DFT results

ordered Sn1.5Ge1.5N4 [R3] by PBEsol => electron effective mass m* 0.13 m₀
FePtMn6 [Cmcm] by PET-OMat-S (machine-learned potential) => GH 78.02 GPa, VRH-averaged elastic modulus E 193.0 GPa, Hill-averaged Poisson ratio 0.237, longitudinal sound velocity vl (polycrystalline) 4.782 km/s, shear sound speed (polycrystalline) 2.807 km/s, elastic-constant Debye temperature TD 402.8 K
BaPbHf2O6 [Pmm2], [001] axis strained by +2.4%, remaining dimensions unchanged by PBE => calculated bandgap energy 3.39 eV
ReSeTe [P-3m1] by rVV10 => average DOS within approximately ±0.2 eV of the Fermi level 0.821 states/eV per atom, near-EF spin polarization 28.20 %, GH 11.67 GPa, VRH-averaged elastic modulus E 31.84 GPa, elastic stiffness coefficient c11 63.25 GPa, elastic stiffness coefficient c12 49.10 GPa
ReTe2 [Pa-3] by LDA => average volume per atom 22.6 Å^3/atom
ZrCo6Ge6 [P6/mmm], ε_biax = +1.5% in the (0001) plane by LDA => average DOS within approximately ±0.4 eV of the Fermi level 0.748 states/eV per atom, strain energy 6.339 meV/atom, mean in-plane stress σ∥ (positive = tensile) 5.223 GPa
CaNi2O4 [I41/a], +3.6% biaxial strain in the (001) plane, other dimensions held by PBEsol => magnetic moment per atom 0.29 μB per atom
W3MoSe8 [Pmm2], -1.6% uniaxial strain along [100] by GFN1-xTB (tight binding) (remark: doubtful) => electron effective mass m* 0.62 m₀
Tl2BiAsSnS6 [P3] by LDA => average volume per atom 25.0 Å^3/atom
GeSi11 [P3m1] by LDA => average volume per atom 19.7 Å^3/atom
ordered NiSi0.25Ge0.75 [Pm], ε_biax = +3% in the (001) plane by PBE => a-axis lattice constant 5.511 angstrom, length of lattice vector b 3.547 angstrom, c lattice constant 5.605 angstrom, mass per unit volume 7.285 g cm⁻³, nearest-neighbor distance averaged over all atoms 2.356 angstrom, shortest Ge–neighbor distance in the first coordination shell 2.362 angstrom
Mn3WSb4 [P2/m] by SCAN (remark: doubtful: it includes the strain energy of another functional's geometry) => E_form 0.10 eV per atom
ordered Ge0.5Si0.5O2 [P321] by HSE03 => calculated bandgap energy 5.58 eV
Y3TlZnP4 [P-43m], ε_biax = -1.6% in the (001) plane by PBEsol => calculated direct band gap 1.665 eV
Cd2SnMgO4 [Pmm2], ε_biax = +1.6% in the (001) plane by PBE => average volume per atom 16.5 Å^3/atom
FePd6Au [P4/mmm] by PBE => a-axis lattice constant 3.955 angstrom, c lattice constant 7.853 angstrom, mass per unit volume 12.05 g cm⁻³, nearest-neighbor distance averaged over all atoms 2.741 angstrom
ScAlO3 [Cm] by PBEsol => average distance from the Sc site to its first coordination shell 2.112 angstrom
In2AsN [P-4m2], -1% biaxial strain in the (001) plane by r2SCAN => average volume per atom 21.2 Å^3/atom
Ti5SSe5Te4 [P3m1] by r2SCAN+rVV10 (remark: doubtful: the average over energy may be far from the value at the Fermi level itself, and can even change the other way) => average DOS within approximately ±0.4 eV of the Fermi level 0.361 states/eV per atom
W2S3Se [Pmn21] by PBE+D3(BJ) => E_form -0.85 eV per atom
NiGeSe2 [P4mm], same cell size and shape as PbGeSe2 by HSEsol => magnetic moment per atom 0.17 μB per atom
Li5TaO5 [C2/m], -0.8% uniaxial deformation along [100] by PBE => a-axis lattice constant 9.741 angstrom, length of lattice vector b 4.032 angstrom, c lattice constant 5.846 angstrom, mass per unit volume 4.510 g cm⁻³, nearest-neighbor distance averaged over all atoms 1.970 angstrom, shortest Ta–neighbor distance in the first coordination shell 1.995 angstrom
Cd2SeSO8 [Amm2] by PBE => electron effective mass m* 0.40 m₀
HfW2CN2 [P3m1], pressure: 3 GPa by PBEsol => average DOS within approximately ±0.2 eV of the Fermi level 0.428 states/eV per atom